{"compound": "RbLaO2", "space_group": "R-3m", "method": "DFT (r2SCAN)", "elongation of the Wulff shape": 1, "flatness of the equilibrium crystal shape": 1.1, "largest {hkl} Wulff area fraction [%]": 87, "mean surface energy of the equilibrium morphology [J/m2]": 0.48, "formation energy at a particle size of 5 nm [eV per atom]": -2.743, "sphericity Ψ of the equilibrium particle shape": 0.836}
{"compound": "barium molybdenum oxide Ba₃Mo₂O₉", "space_group": "#167", "method": "DFT (r2SCAN)", "elongation of the Wulff shape": 1, "flatness of the equilibrium crystal shape": 1.53, "largest {hkl} Wulff area fraction [%]": 77, "mean surface energy of the equilibrium morphology [J/m2]": 0.47, "formation energy at a particle size of 5 nm [eV per atom]": -2.728, "sphericity Ψ of the equilibrium particle shape": 0.857}
{"compound": "intermetallic Ca₃Ni₈In₄", "space_group": "#186", "method": "r2SCAN+rVV10", "elongation of the Wulff shape": 1.09, "flatness of the equilibrium crystal shape": 1, "largest {hkl} Wulff area fraction [%]": 43, "mean surface energy of the equilibrium morphology [J/m2]": 1.40, "formation energy at a particle size of 5 nm [eV per atom]": -0.082, "sphericity Ψ of the equilibrium particle shape": 0.96}
{"compound": "intermetallic Sc₄Mg₃", "space_group": "#139", "method": "r2SCAN+rVV10", "elongation of the Wulff shape": 1, "flatness of the equilibrium crystal shape": 1.371, "largest {hkl} Wulff area fraction [%]": 30, "mean surface energy of the equilibrium morphology [J/m2]": 1.14, "formation energy at a particle size of 5 nm [eV per atom]": 0.186, "sphericity Ψ of the equilibrium particle shape": 0.91}
{"compound": "intermetallic Sc₂VAl₃", "space_group": "#166", "method": "DFT (r2SCAN)", "elongation of the Wulff shape": 1.12, "flatness of the equilibrium crystal shape": 1, "largest {hkl} Wulff area fraction [%]": 43, "mean surface energy of the equilibrium morphology [J/m2]": 1.68, "formation energy at a particle size of 5 nm [eV per atom]": -0.235, "sphericity Ψ of the equilibrium particle shape": 0.97}
{"compound": "yttrium titanium nitride Y₂TiN", "space_group": "#71", "method": "DFT (r2SCAN)", "elongation of the Wulff shape": 1.11, "flatness of the equilibrium crystal shape": 1.481, "mean surface energy of the equilibrium morphology [J/m2]": 1.25, "formation energy at a particle size of 5 nm [eV per atom]": -0.731, "sphericity Ψ of the equilibrium particle shape": 0.91}
{"compound": "cesium zinc fluoride CsZnF₄", "space_group": "#15", "method": "DFT (r2SCAN)", "elongation of the Wulff shape": 1.08, "flatness of the equilibrium crystal shape": 1.07, "largest {hkl} Wulff area fraction [%]": 26, "mean surface energy of the equilibrium morphology [J/m2]": 0.25, "formation energy at a particle size of 5 nm [eV per atom]": -2.328, "sphericity Ψ of the equilibrium particle shape": 0.88}
{"compound": "ordered Hf₀.₅Zr₀.₅O₂", "space_group": "#2", "method": "DFT (r2SCAN)", "elongation of the Wulff shape": 1.06, "flatness of the equilibrium crystal shape": 1.12, "largest {hkl} Wulff area fraction [%]": 26, "mean surface energy of the equilibrium morphology [J/m2]": 1.332, "formation energy at a particle size of 5 nm [eV per atom]": -3.640, "sphericity Ψ of the equilibrium particle shape": 0.88}